Relaxed structures from a DFT study of N2 adsorbed on bare wurtzite ZnO(10-10)

They can include metastable forms and reference structures, such as a clean host or a free molecule. Learned potentials proposed many of the starting structures, and made any amorphous part.

A slab (N2O64Zn64), relaxed in r2SCAN+rVV10 with the first 64 atoms held:
130
Lattice="12.9027 0 0 0 10.3924 0 0 0 26" pbc="T T F"
O 1.611 1.972 5
O 4.837 1.972 5
O 8.062 1.972 5
O 11.288 1.972 5
O 1.611 7.168 5
O 4.837 7.168 5
O 8.062 7.168 5
O 11.288 7.168 5
Zn 1.607 0.163 5.344
Zn 4.833 0.163 5.344
Zn 8.059 0.163 5.344
Zn 11.284 0.163 5.344
Zn 1.607 5.359 5.344
Zn 4.833 5.359 5.344
Zn 8.059 5.359 5.344
Zn 11.284 5.359 5.344
Zn 3.224 2.578 5.815
Zn 6.45 2.578 5.815
Zn 9.675 2.578 5.815
Zn 12.901 2.578 5.815
Zn 3.224 7.774 5.815
Zn 6.45 7.774 5.815
Zn 9.675 7.774 5.815
Zn 12.901 7.774 5.815
O 3.22 4.541 5.964
O 6.446 4.541 5.964
O 9.671 4.541 5.964
O 12.897 4.541 5.964
O 3.22 9.737 5.964
O 6.446 9.737 5.964
O 9.671 9.737 5.964
O 12.897 9.737 5.964
O 0.003 1.941 7.765
O 3.228 1.941 7.765
O 6.454 1.941 7.765
O 9.68 1.941 7.765
O 0.003 7.137 7.765
O 3.228 7.137 7.765
O 6.454 7.137 7.765
O 9.68 7.137 7.765
Zn -0.001 5.179 7.878
Zn 3.225 5.179 7.878
Zn 6.45 5.179 7.878
Zn 9.676 5.179 7.878
Zn -0.001 10.376 7.878
Zn 3.225 10.376 7.878
Zn 6.45 10.376 7.878
Zn 9.676 10.376 7.878
Zn 1.616 2.556 8.675
Zn 4.841 2.556 8.675
Zn 8.067 2.556 8.675
Zn 11.293 2.556 8.675
Zn 1.616 7.752 8.675
Zn 4.841 7.752 8.675
Zn 8.067 7.752 8.675
Zn 11.293 7.752 8.675
O 1.612 4.53 8.758
O 4.838 4.53 8.758
O 8.064 4.53 8.758
O 11.289 4.53 8.758
O 1.612 9.726 8.758
O 4.838 9.726 8.758
O 8.064 9.726 8.758
O 11.289 9.726 8.758
O 1.615 1.932 10.559
O 4.84 1.933 10.56
O 8.064 1.932 10.559
O 11.291 1.932 10.558
Zn 1.612 5.159 10.64
Zn 4.839 5.154 10.643
Zn 8.066 5.159 10.64
Zn 11.29 5.155 10.639
O 1.607 7.132 10.562
O 4.839 7.128 10.559
O 8.072 7.132 10.562
O 11.291 7.127 10.557
Zn 1.614 10.349 10.641
Zn 8.064 10.349 10.641
Zn 11.29 10.349 10.64
Zn 4.839 10.351 10.642
Zn 0.002 2.576 11.439
Zn 3.226 2.583 11.439
Zn 6.453 2.583 11.439
Zn 9.678 2.576 11.439
Zn 3.224 7.777 11.435
Zn 6.455 7.777 11.435
Zn 9.689 7.78 11.452
Zn 12.892 7.78 11.454
O 0 4.535 11.551
O 3.224 4.541 11.554
O 6.454 4.541 11.554
O 9.678 4.535 11.55
O 0.001 9.739 11.55
O 3.227 9.735 11.553
O 6.451 9.735 11.553
O 9.677 9.739 11.55
O 3.228 7.141 13.35
O 6.451 7.141 13.349
O 3.226 1.948 13.353
O 6.454 1.948 13.353
O 9.681 1.941 13.353
O 12.901 1.941 13.353
O 9.682 7.145 13.355
O 12.899 7.145 13.356
Zn 0.002 5.182 13.487
Zn 3.224 5.178 13.502
Zn 6.455 5.178 13.502
Zn 9.676 5.182 13.486
Zn 3.225 10.376 13.5
Zn 6.454 10.376 13.5
Zn 9.689 10.363 13.498
Zn 12.892 10.363 13.498
Zn 1.61 2.764 13.967
Zn 4.84 2.767 13.968
Zn 8.069 2.764 13.967
Zn 11.291 2.769 13.962
Zn 1.612 7.965 13.955
Zn 4.839 7.965 13.963
Zn 8.066 7.965 13.953
Zn 11.29 7.917 14.099
O 1.609 4.572 14.322
O 4.839 4.575 14.319
O 8.07 4.573 14.322
O 11.29 4.578 14.321
O 1.611 9.771 14.318
O 4.839 9.772 14.318
O 8.068 9.771 14.317
O 11.291 9.759 14.324
N 11.255 6.903 16.184
N 11.206 6.453 17.177

A slab (N2O64Zn64), relaxed in r2SCAN+rVV10 with the first 64 atoms held:
130
Lattice="12.9027 0 0 0 10.3924 0 0 0 26" pbc="T T F"
O 1.611 1.972 5
O 4.837 1.972 5
O 8.062 1.972 5
O 11.288 1.972 5
O 1.611 7.168 5
O 4.837 7.168 5
O 8.062 7.168 5
O 11.288 7.168 5
Zn 1.607 0.163 5.344
Zn 4.833 0.163 5.344
Zn 8.059 0.163 5.344
Zn 11.284 0.163 5.344
Zn 1.607 5.359 5.344
Zn 4.833 5.359 5.344
Zn 8.059 5.359 5.344
Zn 11.284 5.359 5.344
Zn 3.224 2.578 5.815
Zn 6.45 2.578 5.815
Zn 9.675 2.578 5.815
Zn 12.901 2.578 5.815
Zn 3.224 7.774 5.815
Zn 6.45 7.774 5.815
Zn 9.675 7.774 5.815
Zn 12.901 7.774 5.815
O 3.22 4.541 5.964
O 6.446 4.541 5.964
O 9.671 4.541 5.964
O 12.897 4.541 5.964
O 3.22 9.737 5.964
O 6.446 9.737 5.964
O 9.671 9.737 5.964
O 12.897 9.737 5.964
O 0.003 1.941 7.765
O 3.228 1.941 7.765
O 6.454 1.941 7.765
O 9.68 1.941 7.765
O 0.003 7.137 7.765
O 3.228 7.137 7.765
O 6.454 7.137 7.765
O 9.68 7.137 7.765
Zn -0.001 5.179 7.878
Zn 3.225 5.179 7.878
Zn 6.45 5.179 7.878
Zn 9.676 5.179 7.878
Zn -0.001 10.376 7.878
Zn 3.225 10.376 7.878
Zn 6.45 10.376 7.878
Zn 9.676 10.376 7.878
Zn 1.616 2.556 8.675
Zn 4.841 2.556 8.675
Zn 8.067 2.556 8.675
Zn 11.293 2.556 8.675
Zn 1.616 7.752 8.675
Zn 4.841 7.752 8.675
Zn 8.067 7.752 8.675
Zn 11.293 7.752 8.675
O 1.612 4.53 8.758
O 4.838 4.53 8.758
O 8.064 4.53 8.758
O 11.289 4.53 8.758
O 1.612 9.726 8.758
O 4.838 9.726 8.758
O 8.064 9.726 8.758
O 11.289 9.726 8.758
O 1.621 1.935 10.561
O 4.84 1.93 10.556
O 8.058 1.935 10.561
O 11.291 1.931 10.558
Zn 1.613 5.152 10.641
Zn 4.839 5.153 10.641
Zn 8.065 5.152 10.641
Zn 11.29 5.154 10.642
O 1.613 7.128 10.559
O 4.84 7.128 10.558
O 8.067 7.128 10.559
O 11.291 7.129 10.56
Zn 11.29 10.35 10.642
Zn 1.614 10.354 10.64
Zn 4.839 10.351 10.639
Zn 8.064 10.354 10.64
Zn 0.004 2.58 11.434
Zn 9.676 2.58 11.434
Zn 0.002 7.779 11.439
Zn 3.226 7.772 11.439
Zn 6.453 7.772 11.438
Zn 9.678 7.779 11.438
Zn 3.238 2.584 11.453
Zn 6.441 2.583 11.453
O 3.226 4.542 11.55
O 6.452 4.542 11.55
O 3.227 9.731 11.55
O 0 4.538 11.553
O 9.678 4.538 11.553
O 0.003 9.737 11.553
O 6.451 9.731 11.55
O 9.676 9.737 11.553
O -0.001 1.944 13.349
O 9.679 1.944 13.349
O 3.231 1.948 13.355
O 6.448 1.948 13.356
O 0.002 7.143 13.353
O 3.229 7.137 13.353
O 6.45 7.137 13.353
O 9.677 7.143 13.353
Zn 0.003 5.179 13.499
Zn 3.237 5.166 13.497
Zn 6.441 5.166 13.497
Zn 9.676 5.179 13.499
Zn 0.004 10.373 13.502
Zn 3.225 10.377 13.486
Zn 6.453 10.377 13.487
Zn 9.675 10.373 13.502
Zn 1.615 2.767 13.953
Zn 8.064 2.767 13.954
Zn 11.291 2.768 13.963
Zn 1.618 7.96 13.967
Zn 4.84 7.964 13.962
Zn 8.061 7.96 13.967
Zn 11.291 7.962 13.967
Zn 4.839 2.721 14.099
O 1.616 4.573 14.317
O 4.839 4.562 14.323
O 8.063 4.573 14.317
O 11.291 4.576 14.317
O 1.619 9.769 14.322
O 4.839 9.773 14.32
O 8.06 9.768 14.321
O 11.291 9.77 14.318
N 4.825 1.703 16.184
N 4.804 1.246 17.175

A slab (N2O64Zn64), relaxed in r2SCAN+rVV10 with the first 64 atoms held:
130
Lattice="12.9027 0 0 0 10.3924 0 0 0 26" pbc="T T F"
O 1.611 1.972 5
O 4.837 1.972 5
O 8.062 1.972 5
O 11.288 1.972 5
O 1.611 7.168 5
O 4.837 7.168 5
O 8.062 7.168 5
O 11.288 7.168 5
Zn 1.607 0.163 5.344
Zn 4.833 0.163 5.344
Zn 8.059 0.163 5.344
Zn 11.284 0.163 5.344
Zn 1.607 5.359 5.344
Zn 4.833 5.359 5.344
Zn 8.059 5.359 5.344
Zn 11.284 5.359 5.344
Zn 3.224 2.578 5.815
Zn 6.45 2.578 5.815
Zn 9.675 2.578 5.815
Zn 12.901 2.578 5.815
Zn 3.224 7.774 5.815
Zn 6.45 7.774 5.815
Zn 9.675 7.774 5.815
Zn 12.901 7.774 5.815
O 3.22 4.541 5.964
O 6.446 4.541 5.964
O 9.671 4.541 5.964
O 12.897 4.541 5.964
O 3.22 9.737 5.964
O 6.446 9.737 5.964
O 9.671 9.737 5.964
O 12.897 9.737 5.964
O 0.003 1.941 7.765
O 3.228 1.941 7.765
O 6.454 1.941 7.765
O 9.68 1.941 7.765
O 0.003 7.137 7.765
O 3.228 7.137 7.765
O 6.454 7.137 7.765
O 9.68 7.137 7.765
Zn -0.001 5.179 7.878
Zn 3.225 5.179 7.878
Zn 6.45 5.179 7.878
Zn 9.676 5.179 7.878
Zn -0.001 10.376 7.878
Zn 3.225 10.376 7.878
Zn 6.45 10.376 7.878
Zn 9.676 10.376 7.878
Zn 1.616 2.556 8.675
Zn 4.841 2.556 8.675
Zn 8.067 2.556 8.675
Zn 11.293 2.556 8.675
Zn 1.616 7.752 8.675
Zn 4.841 7.752 8.675
Zn 8.067 7.752 8.675
Zn 11.293 7.752 8.675
O 1.612 4.53 8.758
O 4.838 4.53 8.758
O 8.064 4.53 8.758
O 11.289 4.53 8.758
O 1.612 9.726 8.758
O 4.838 9.726 8.758
O 8.064 9.726 8.758
O 11.289 9.726 8.758
O 1.614 1.932 10.558
O 4.841 1.932 10.559
O 8.066 1.933 10.56
O 11.29 1.932 10.559
Zn 1.613 5.155 10.639
Zn 4.838 5.159 10.64
Zn 8.065 5.154 10.642
Zn 11.291 5.159 10.64
O 1.614 7.127 10.557
O 4.833 7.132 10.562
O 8.065 7.128 10.558
O 11.298 7.132 10.562
Zn 1.613 10.349 10.64
Zn 4.84 10.349 10.641
Zn 11.29 10.349 10.641
Zn 8.065 10.351 10.641
Zn 0.001 2.576 11.438
Zn 3.228 2.576 11.438
Zn 6.452 2.583 11.438
Zn 9.679 2.583 11.438
Zn 6.45 7.777 11.434
Zn 9.681 7.777 11.434
Zn 0.013 7.78 11.453
Zn 3.216 7.78 11.453
O 0 9.738 11.55
O 3.227 9.738 11.55
O 0.001 4.535 11.55
O 3.226 4.535 11.55
O 6.45 4.541 11.553
O 9.679 4.541 11.553
O 6.453 9.735 11.553
O 9.677 9.735 11.553
O 6.454 7.141 13.349
O 9.677 7.141 13.349
O 0.004 1.941 13.353
O 3.224 1.941 13.353
O 6.451 1.948 13.353
O 9.679 1.948 13.353
O 0.005 7.144 13.356
O 3.222 7.144 13.356
Zn -0.001 5.182 13.486
Zn 3.228 5.182 13.486
Zn 6.449 5.178 13.502
Zn 9.681 5.178 13.502
Zn 0.011 10.363 13.497
Zn 3.216 10.363 13.497
Zn 6.45 10.376 13.499
Zn 9.68 10.376 13.499
Zn 1.614 2.768 13.962
Zn 4.836 2.764 13.967
Zn 8.065 2.766 13.967
Zn 11.295 2.764 13.967
Zn 4.838 7.964 13.954
Zn 8.065 7.965 13.963
Zn 11.292 7.964 13.954
Zn 1.614 7.917 14.099
O 1.613 4.577 14.32
O 4.834 4.572 14.321
O 8.065 4.574 14.318
O 11.296 4.573 14.322
O 1.613 9.759 14.323
O 4.837 9.77 14.317
O 8.065 9.772 14.317
O 11.293 9.77 14.317
N 1.608 6.903 16.185
N 1.602 6.449 17.178

A slab (N2O64Zn64), relaxed in r2SCAN+rVV10 with the first 64 atoms held:
130
Lattice="12.9027 0 0 0 10.3924 0 0 0 26" pbc="T T F"
O 1.611 1.972 5
O 4.837 1.972 5
O 8.062 1.972 5
O 11.288 1.972 5
O 1.611 7.168 5
O 4.837 7.168 5
O 8.062 7.168 5
O 11.288 7.168 5
Zn 1.607 0.163 5.344
Zn 4.833 0.163 5.344
Zn 8.059 0.163 5.344
Zn 11.284 0.163 5.344
Zn 1.607 5.359 5.344
Zn 4.833 5.359 5.344
Zn 8.059 5.359 5.344
Zn 11.284 5.359 5.344
Zn 3.224 2.578 5.815
Zn 6.45 2.578 5.815
Zn 9.675 2.578 5.815
Zn 12.901 2.578 5.815
Zn 3.224 7.774 5.815
Zn 6.45 7.774 5.815
Zn 9.675 7.774 5.815
Zn 12.901 7.774 5.815
O 3.22 4.541 5.964
O 6.446 4.541 5.964
O 9.671 4.541 5.964
O 12.897 4.541 5.964
O 3.22 9.737 5.964
O 6.446 9.737 5.964
O 9.671 9.737 5.964
O 12.897 9.737 5.964
O 0.003 1.941 7.765
O 3.228 1.941 7.765
O 6.454 1.941 7.765
O 9.68 1.941 7.765
O 0.003 7.137 7.765
O 3.228 7.137 7.765
O 6.454 7.137 7.765
O 9.68 7.137 7.765
Zn -0.001 5.179 7.878
Zn 3.225 5.179 7.878
Zn 6.45 5.179 7.878
Zn 9.676 5.179 7.878
Zn -0.001 10.376 7.878
Zn 3.225 10.376 7.878
Zn 6.45 10.376 7.878
Zn 9.676 10.376 7.878
Zn 1.616 2.556 8.675
Zn 4.841 2.556 8.675
Zn 8.067 2.556 8.675
Zn 11.293 2.556 8.675
Zn 1.616 7.752 8.675
Zn 4.841 7.752 8.675
Zn 8.067 7.752 8.675
Zn 11.293 7.752 8.675
O 1.612 4.53 8.758
O 4.838 4.53 8.758
O 8.064 4.53 8.758
O 11.289 4.53 8.758
O 1.612 9.726 8.758
O 4.838 9.726 8.758
O 8.064 9.726 8.758
O 11.289 9.726 8.758
O 1.614 1.932 10.558
O 4.841 1.932 10.558
O 8.066 1.933 10.56
O 11.29 1.932 10.559
Zn 1.613 5.155 10.639
Zn 4.838 5.159 10.64
Zn 8.065 5.154 10.642
Zn 11.292 5.158 10.64
O 1.614 7.127 10.557
O 4.833 7.132 10.561
O 8.066 7.128 10.558
O 11.299 7.132 10.562
Zn 1.613 10.35 10.64
Zn 4.84 10.349 10.641
Zn 11.29 10.349 10.641
Zn 8.065 10.351 10.641
Zn 0.001 2.577 11.439
Zn 3.228 2.576 11.438
Zn 6.452 2.583 11.438
Zn 9.679 2.583 11.438
Zn 6.451 7.777 11.434
Zn 9.681 7.777 11.435
O 3.226 4.535 11.55
Zn 0.013 7.78 11.453
Zn 3.216 7.78 11.452
O 0 9.738 11.55
O 3.227 9.739 11.55
O 0.002 4.536 11.551
O 6.45 4.541 11.553
O 9.68 4.541 11.553
O 6.453 9.735 11.553
O 9.677 9.735 11.553
O 6.455 7.141 13.349
O 9.678 7.141 13.35
O 0.004 1.941 13.353
O 3.225 1.941 13.353
O 6.452 1.948 13.353
O 9.68 1.948 13.353
O 0.007 7.144 13.357
O 3.224 7.144 13.355
Zn 0 5.182 13.488
Zn 3.229 5.182 13.485
Zn 6.45 5.178 13.502
Zn 9.681 5.178 13.502
Zn 0.012 10.363 13.498
Zn 3.216 10.363 13.497
Zn 6.451 10.376 13.499
Zn 9.68 10.376 13.499
Zn 1.614 2.768 13.962
Zn 4.836 2.764 13.967
Zn 8.066 2.766 13.967
Zn 11.295 2.764 13.967
Zn 4.84 7.964 13.953
Zn 8.066 7.965 13.963
Zn 11.293 7.964 13.955
Zn 1.615 7.917 14.099
O 1.615 4.577 14.321
O 4.835 4.573 14.322
O 8.066 4.574 14.318
O 11.296 4.572 14.321
O 1.614 9.759 14.323
O 4.837 9.77 14.317
O 8.065 9.772 14.317
O 11.293 9.77 14.317
N 1.672 6.904 16.184
N 1.755 6.452 17.174
